Computed values

Q: What does r2SCAN-D4/SMD//B3LYP-D4 give for the aqueous oxidation of the Ge-Ge bond of GeH-Ge at a corner of a ten-atom cage cut from germanium and capped with H, as on a (111) face (a cluster model of germanium) by H2O2 (concerted oxidation with 3 additional explicit waters, etchant concentration 1 mol L⁻¹) (remark: this method missed its lab check; the change with temperature is unreliable; B3LYP-D4 and ωB97M-V disagree, so the saddle may be misplaced; ωB97M-V's barriers for Ge and SiGe are far above those from measured etch rates)?
A: The log10 of the per-bond transition state theory rate in s⁻¹ at 80 °C in 1 M etchant is -4.6.

Task: estimate the ωB97M-V//ωB97X-D3(BJ) result for the gas-phase protolysis SiH3Br + H2 → SiH4 + HBr (remark: this method missed its lab check on activation energies).
Answer: enthalpy barrier at 298 K with respect to the free reactants on the singlet potential energy surface 223.0 kJ mol⁻¹

Q: What does r2SCAN+rVV10//rev-vdW-DF2 give for the surface reaction CH2CC(O)O_ads → CHCC(O)O_ads + H_ads on single-crystal Ir(100) (remark: the same calculation in rev-vdW-DF2 missed its lab check)?
A: The forward activation barrier from the adsorbed reactant is 0.44 eV.

Q: What does HSE06 on r2SCAN geometries give for a Zn atom (bonded to 4 O at 1.90 to 2.08 Å) in a-Ga-Zn-O (cation ratio Ga:Zn = 1:2) (no defects, quench #3) (remark: such values missed their lab check; a learned potential made the glass)?
A: The C_Q (e²qQ/h) of ⁶⁷Zn is -22.9 MHz.

Task: estimate the G0W0@ωB97X-D3(BJ)//ωB97X-D3(BJ) result for gaseous Ni(CO)2(NH3) (name: amminedicarbonylnickel) (remark: not checked against measurements).
Answer: vertical ionization energy from occupied level 7 (counted from the HOMO, degenerate levels as one) 14.0 eV, vertical ionization energy from occupied level 8 (counted from the HOMO, degenerate levels as one) 15.0 eV, vertical ionization energy from occupied level 9 (counted from the HOMO, degenerate levels as one) 18.1 eV, vertical ionization energy from occupied level 10 (counted from the HOMO, degenerate levels as one) 18.2 eV, vertical ionization energy from occupied level 11 (counted from the HOMO, degenerate levels as one) 29.2 eV and vertical ionization energy from occupied level 12 (counted from the HOMO, degenerate levels as one) 33.8 eV

Task: estimate the HSE06 on r2SCAN geometries result for the nearest metal to an H on metal at interstitial H (charge -1) in non-crystalline In–Ga–Zn oxide with [In]:[Ga]:[Zn] = 3:2:1 (remark: such values missed their lab check; a learned potential made the glass; some sites include a lasting rearrangement of the glass; most sites probably have a lower form).
Answer: ⁷¹Ga nuclear quadrupole coupling constant C_Q (largest absolute value, 9 sites with Ga in that position) 30.7 MHz, std. dev. (1σ) of abs(C_Q) for ⁷¹Ga over 9 sites where the atom is Ga 6.0 MHz, mean absolute quadrupolar coupling constant C_Q (e²qQ/h) of ⁷¹Ga over the 3 sites with 3 O and 1 H neighbours 21.0 MHz and mean absolute quadrupolar coupling constant C_Q (e²qQ/h) of ⁷¹Ga over the 4 sites with 4 O and 1 H neighbours 20.2 MHz

Task: estimate the G0W0@ωB97X-D3(BJ)//ωB97X-D3(BJ) result for gaseous Al(OiPr) (name: isopropoxoaluminium) (remark: not checked against measurements).
Answer: vertical ionization energy from occupied level 8 (counted from the HOMO, degenerate levels as one) 16.8 eV, vertical ionization energy from occupied level 9 (counted from the HOMO, degenerate levels as one) 19.7 eV, vertical ionization energy from occupied level 10 (counted from the HOMO, degenerate levels as one) 22.6 eV, vertical ionization energy from occupied level 11 (counted from the HOMO, degenerate levels as one) 24.6 eV and vertical ionization energy from occupied level 12 (counted from the HOMO, degenerate levels as one) 30.3 eV

Task: estimate the r²SCAN result for a Zn atom (bonded to 5 O; to 4 O without the defect; 2.46 Å from the defect) at interstitial H (charge -1; as a hydroxyl; nearest metals Ga at 2.3 Å, Zn at 2.5 Å, Zn at 2.8 Å, Ga at 2.9 Å and In at 2.9 Å) in amorphous In-Ga-Zn oxide (In:Ga:Zn = 2:3:1) (remark: such values missed their lab check; a learned potential made the glass; it may ionize in a larger cell; metals trap two of the electrons, and in HSE06 such forms are almost never as stable as charge +1).
Answer: C_Q (e²qQ/h) of ⁶⁷Zn 23.2 MHz and EFG asymmetry parameter η 0.58

Task: estimate the r2SCAN+rVV10//rev-vdW-DF2 result for CH3CH2CH2C adsorbed on Mo/Si-terminated tetragonal MoSi2(110) (remark: the same calculation in rev-vdW-DF2 missed its lab check).
Answer: energy of formation from CH4(g) and H2(g) 2.09 eV

Q: What does r2SCAN on HSE06 geometries give for a Hg-on-Ti substitution (Hg_Ti) in tetragonal strontium titanium oxide (charge -1, spin 1/2, about C1 symmetry, nucleus: Ti with 6 O at 1.86 to 2.03 Å, 3.95 Å from the atom with the most spin) (remark: this charge is never the stable one; some of the distortion may be the host's own; in a test radical the isotropic part was over 25% off the all-electron value)?
A: The A_iso(⁴⁷Ti) is -9.29 MHz and the dipolar hyperfine constant T for ⁴⁷Ti (A∥ = a_iso + 2T) is -1.64 MHz.

Q: What does r²SCAN give for SnO2 in P42/mnm (rutile-type structure, in tension along [001], other stresses relaxed)?
A: The strain perpendicular to both the pulling direction and [100] at 15% axial extension is -4.6 %, the strain perpendicular to both the pulling direction and [100] at 17.5% axial extension is -5.2 % and the strain perpendicular to both the pulling direction and [100] at 20% axial extension is -5.8 %.

Task: estimate the DD-r2SCAN result for a pair made of a Zr-on-Si substitution and a vacancy on the O sublattice (Zr_Si–V_O) in alpha-quartz silicon dioxide in P3_221, No. 154 (spin state with total moment 0 μB for defect charge +2 and 1 μB for defect charge +1, metastable form of the defect at charge +1) (remark: it has rearranged away from the named sites; one charge is never the lowest (negative U); an unsure charge correction; such values missed their lab check).
Answer: reorganization energy in charge state +2, from the optimized geometry of charge state +1 1.38 eV and reorganization energy in charge state +1, from the optimized geometry of charge state +2 2.05 eV

Q: What does LAK on r2SCAN geometries give for a Zn atom (bonded to 4 O; 3.59 Å from the defect) at interstitial H (charge +1; as a hydroxyl; nearest metals Zn at 2.4 Å, Zn at 2.6 Å, In at 2.7 Å, In at 2.9 Å and In at 2.9 Å) in amorphous In-Zn oxide (In:Zn = 2:1) (remark: such values missed their lab check; a learned potential made the glass)?
A: The C_Q (e²qQ/h) of ⁶⁷Zn is 18.1 MHz.

Q: What does RPBE give for niobium diffusion along the Σ=13 (431)[-111] symmetric tilt boundary of body-centred cubic Mo (remark: the same calculation in r2SCAN missed its lab check)?
A: The Q ∥ [-111] (incl. any defect formation) is 3.02 eV, the Q ∥ [2-57] (incl. any defect formation) is 3.26 eV, the activation energy in the easiest direction minus the bulk value is -0.96 eV and the activation enthalpy of s·δ·Dgb relative to volume diffusion, lowest-energy direction is -1.22 eV.

Task: estimate the r2SCAN+rVV10 result for the band of the skeletal bend at C bonded to two C, O and Ru (mixed with the rock of CH3 bonded to C; the 2nd highest in wavenumber of 4 such; one mode per cell) at the reacting site after the step Cu(acac)2 → Cu(acac)* + acac* on bare Ru(0001) (1.0 nm² cell) (remark: such values missed their lab check in r2SCAN+rVV10; the product may have lower forms).
Answer: harmonic vibrational wavenumber ν̃ 499 cm^-1 and ν̃_harm with H replaced by ²H 460 cm^-1

Q: What does LC-ωPBE-D3(BJ)/SMD//B3LYP-D4 give for the aqueous cleavage of the Si-C bond of SiF3-CH2SiH3 (a cluster model of SiC or SiCO) by HF with H3O⁺ (3 further explicit waters, etchant at 1 mol/L, its parts already together, associative path) (remark: this method missed its lab check)?
A: The ΔGRC relative to isolated reactants (T = 25 °C) is 30.1 kJ mol⁻¹, the G(TS1) − G(separated reactants) for Si–F bond formation with H transfer at 25 °C is 52.1 kJ mol⁻¹, the G(adduct intermediate) − G(separated reactants) at 25 °C is 43.5 kJ mol⁻¹, the ΔG(isolated reactants → transition state 2) for Si–C cleavage accompanied by H transfer at 25 °C is 153.6 kJ mol⁻¹ and the G(product complex) − G(separated reactants) at 25 °C is -33.3 kJ mol⁻¹.

Q: What does rev-vdW-DF2 with HSE06 band edges give for a K interstitial defect (K_i) in ordered In0.125Al0.875N in Cm, No. 8 (ordered alloy, elemental reference states for all atomic chemical potentials) (remark: a lower state may be missing; not checked against measurements)?
A: The formation energy ΔEf with the Fermi level at the center of the bandgap is 7.37 eV and the energetically most favorable charge state, Fermi level halfway between VBM and CBM is 1 e.

Q: What does PBE0-D3(BJ)//ωB97X-D3(BJ) give for the post-reaction complex for the gas-phase ligand metathesis AlF3 + Ga(CH3)3 → Al(CH3)F2 + Ga(CH3)2F (spin multiplicity 1) (remark: not checked against measurements)?
A: The ΔH_298 with respect to the isolated reactants is -158.4 kJ mol⁻¹.

Q: What does r2SCAN+rVV10 give for the tetragonal P42/nmc phase of ZrO2 with sulfur on 1.56% of the anion sites (relaxed lattice, Zr32O63S simulation cell)?
A: The volume per cation is 34.26 Å3.

Task: estimate the B2GP-PLYP-D3(BJ)//ωB97X-D3(BJ) result for gaseous Mn(EtCp)(OH) (name: (ethylcyclopentadienyl)(hydroxo)manganese) (remark: not checked against measurements; spin-contaminated).
Answer: adiabatic ionization energy 7.66 eV

Task: estimate the binary-encounter-Bethe (BEB) theory on G0W0 levels//ωB97X-D3(BJ) result for gaseous P(SMe)3 (name: tris(methanethiolato)phosphine) (remark: not checked against measurements).
Answer: ⟨σ_ion v⟩ for Maxwellian electrons at kT_e = 2 eV 1.3e-15 m³/s, ⟨σ_ion v⟩ for Maxwellian electrons at kT_e = 3 eV 8.5e-15 m³/s, ⟨σ_ion v⟩ for Maxwellian electrons at kT_e = 5 eV 4.7e-14 m³/s and ⟨σ_ion v⟩ for Maxwellian electrons at kT_e = 10 eV 2.1e-13 m³/s

Q: What does LAK on r2SCAN geometries give for an O atom (bonded to 1 In, 1 Ga and 1 Zn; to 1 In, 2 Ga and 1 Zn without the defect; 3.26 Å from the defect) at an O vacancy holding one H (charge -1; as H on metal; the missing O was bonded to 1 In, 1 Ga and 1 Zn; nearest metals Zn at 1.7 Å, Ga at 1.9 Å, In at 2.6 Å, Ga at 3.0 Å and Ga at 3.4 Å) in amorphous In-Ga-Zn oxide (In:Ga:Zn = 1:2:1) (remark: such values missed their lab check; a learned potential made the glass; it may ionize in a larger cell; metals trap two of the electrons, and in HSE06 such forms are almost never as stable as charge +1)?
A: The ¹⁷O quadrupolar coupling constant C_Q is 4.64 MHz.

Task: estimate the r2SCAN ΔSCF on r2SCAN+rVV10 geometries result for an F atom (bonded to 2 W of the surface; one of 2 alike) of the adsorbed product of the step WF5* → WF4* + F* (earlier: WF6 dissociates at its bond to F) on bare W(110) (coverage 0.88 per nm²) (remark: not checked against measurements; the product may have lower forms).
Answer: F 1s BE shift (after adding the work function of the surface without adsorbates, reference: F attached to W in WF6 vapor) -4.00 eV, F 1s BE shift, initial-state part (adsorbate-free surface WF added, reference: F bonded to W in gas-phase WF6) -0.87 eV and electronic relaxation part of the work-function-corrected fluorine 1s XPS shift vs. F attached to W in WF6 vapour (Φ of the adsorbate-free surface added) -3.13 eV

Q: What does r²SCAN give for Sc-substituted polar orthorhombic HfO2 with Sc on 6.25% of cation sites and 1.56% of the O sites vacant to compensate it (εxx = εyy = -1% referred to the polar phase's (111) plane, this phase's own lowest-energy orientation, one SQS realization, Hf30Sc2O63) (remark: not checked against measurements)?
A: The theoretical energy gap (counting any defect levels) is 3.97 eV.

Q: What does HISS give for In-for-As substitution near the interface of HfO2 with In-terminated InAs(001) (5.0 Å into the InAs from interface 2, the lower cation-terminated (001) face of InAs against HfO2, at a site bonded to 4 In) (remark: one site in one model; includes a wider rearrangement of the stack; its depth differs with its charge; the same calculation in HSE06 missed its lab check)?
A: The effective Hubbard correlation energy U of the defect at charge +3 is -0.23 eV.

Task: estimate the HSE06 (relaxed in HSE06) + transition-state theory with r2SCAN prefactors result for interstitial H in amorphous In-Ga-O with an In/Ga atomic ratio of 1/2 (180-atom cell, configuration 4) (remark: a learned potential made the glass; the activation energy is too high, to judge by measurements).
Answer: log10 of the defect diffusion coefficient in cm²/s for charge state +1 at 100 °C -21.4, log10 of the defect diffusion coefficient in cm²/s for charge state +1 at 200 °C -17.2, log10 of the defect diffusion coefficient in cm²/s for charge state +1 at 300 °C -14.5 and log10 of the defect diffusion coefficient in cm²/s for charge state +1 at 400 °C -12.5

Task: estimate the RPBE-D3(0) on r2SCAN+rVV10 geometries result for one Ne atom on free-standing graphene with a trivacancy (at the transition state for passing through) (remark: the spin state depends on the k-mesh).
Answer: net spin magnetisation 0.97 μB

Task: estimate the PBEsol result for wurtzite CaO with 8 Be for Ca in 16 formula units (one quasi-random cell, stress-free) (remark: not checked against measurements; the rock-salt cell is probably only metastable; the rock-salt cell is partly reconstructed; the wurtzite cell is probably only metastable; the wurtzite cell's phonons weren't tested).
Answer: energy relative to the rock-salt phase -26.7 meV per formula unit

Q: What does HSE06 (partly with r2SCAN force constants) + T-matrix give for N on Si's site in diamond cubic Si in Fd-3m (neutral, 1 unpaired electron, N relaxed off the site) (remark: not checked against measurements; leaves out scattering by the defect's spin or reorientation; from a small supercell, whose images affect the defect strongly)?
A: The lowest phonon scattering resonance frequency (sharp or broad) from phase-shift analysis is 4.3 THz.

Q: What does HSE06 give for a pair made of a Hf-on-La substitution and an O interstitial (Hf_La–O_i) in hexagonal lanthanum(III) oxide in P-3m1, No. 164 (q = +2, S = 1/2, approximately C1 symmetry)?
A: The combined contribution of all hafnium atoms to the net spin magnetisation is -0.01 electrons, the combined contribution of all lanthanum atoms to the net spin magnetisation is -0.01 electrons and the combined contribution of all oxygen atoms to the net spin magnetisation is 1.02 electrons.

Q: What does r2SCAN on HSE06 geometries give for C on P's site next to Cd on In's site in zinc-blende InP in F-43m (charge -1, spin 1/2, about C3v symmetry, nucleus: In with 4 P at 2.56 to 2.57 Å, 6.24 Å from the atom with the most spin, mean of 3 alike) (remark: rough, as it's sensitive to the k-mesh; the isotropic part lacks core polarization; in a test radical the isotropic part was over 25% off the all-electron value)?
A: The isotropic part of the ¹¹⁵In hyperfine interaction is 3.31 MHz and the ¹¹⁵In dipolar hyperfine coupling T (A∥ = A_iso + 2T) is 2.72 MHz.

Q: What does rev-vdW-DF2//r2SCAN+rVV10 give for the removal of one surface atom as CF4(g) on diamond(111), with one H on each top C atom, after replacing 13.7 H per nm² by F (simulation cell with a 0.88 nm² cross-section parallel to the surface) (remark: not checked against measurements; an upper bound)?
A: The E_rem, lowest value among the sites found, any ligands sourced from the surface is 7.42 eV.